Q: What does r2SCAN give for triclinic Fe2NiRhAs8 [No. 2]?
A: The total magnetic moment per atom is 0.00 μB/atom.

Task: estimate the r2SCAN+rVV10 result for orthorhombic Pd2Se3 [No. 59].
Answer: total magnetic moment per atom 0.00 μB/atom

Q: What does r2SCAN+U+rVV10 give for monoclinic CoSeO3·H2O [No. 14]?
A: The total magnetic moment per atom is 0.00 μB/atom.

Q: What does HSE06 give for triclinic LiSc2Ti2N5 [No. 2]?
A: The total magnetic moment per atom is 0.00 μB/atom.

Q: What does r2SCAN give for orthorhombic La7In3O2 [No. 65]?
A: The total magnetic moment per atom is 0.00 μB/atom.

Q: What does r2SCAN give for orthorhombic Zr2Ti19Al39 [No. 25]?
A: The total magnetic moment per atom is 0.00 μB/atom.

Q: What does HSE06 give for rhombohedral BiAl(BO3)2 [No. 148]?
A: The total magnetic moment per atom is 0.00 μB/atom.

Task: estimate the r2SCAN result for cubic ordered Rb0.5Li0.5Ba0.5Ca0.5H3 [No. 216].
Answer: total magnetic moment per atom 0.00 μB/atom

Q: What does r2SCAN give for orthorhombic Mn2P [No. 62] (remark: the magnetic order is undecided)?
A: The total magnetic moment per atom is 1.70 μB/atom.

Task: estimate the r2SCAN result for Li2MgGeSe4 [I-4].
Answer: total magnetic moment per atom 0.00 μB/atom

Task: estimate the r2SCAN result for orthorhombic LiMg2AlO4 [No. 26].
Answer: total magnetic moment per atom 0.00 μB/atom

Q: What does r2SCAN give for tetragonal LiUN2 [No. 141]?
A: The total magnetic moment per atom is 0.00 μB/atom.

Task: estimate the r2SCAN result for Sn2SiSe4 [Pnma].
Answer: total magnetic moment per atom 0.00 μB/atom

Task: estimate the r2SCAN result for cubic Lu5Se6S2 [No. 212].
Answer: total magnetic moment per atom 0.00 μB/atom

Q: What does r2SCAN+U give for monoclinic AgMnTeO6 [No. 5] (remark: the magnetic order is undecided)?
A: The total magnetic moment per atom is 0.00 μB/atom.

Task: estimate the PBEsol result for trigonal Ti24Ge5N21 [No. 164].
Answer: total magnetic moment per atom 0.00 μB/atom

Task: estimate the r2SCAN+rVV10 result for monoclinic Sr2Mg3Se5 [No. 10].
Answer: total magnetic moment per atom 0.00 μB/atom

Task: estimate the r2SCAN result for anti-Th3P4-type Yb4As3 (remark: the magnetic order is undecided).
Answer: total magnetic moment per atom 0.00 μB/atom

Q: What does r2SCAN give for tetragonal IrPt3Si2 [No. 115]?
A: The total magnetic moment per atom is 0.00 μB/atom.

Task: estimate the r2SCAN+rVV10 result for tetragonal Na2Zn7Sn2As8 [No. 115].
Answer: total magnetic moment per atom 0.00 μB/atom

Task: estimate the r2SCAN result for tetragonal AcVO4 [No. 88].
Answer: total magnetic moment per atom 0.00 μB/atom

Task: estimate the r2SCAN result for half-Heusler LiMgSb.
Answer: total magnetic moment per atom 0.00 μB/atom

Task: estimate the r2SCAN result for triclinic Mn12P23N [No. 1].
Answer: total magnetic moment per atom 0.00 μB/atom

Q: What does r2SCAN+rVV10 give for BiInHf2Ti4O16 [P2/c]?
A: The total magnetic moment per atom is 0.00 μB/atom.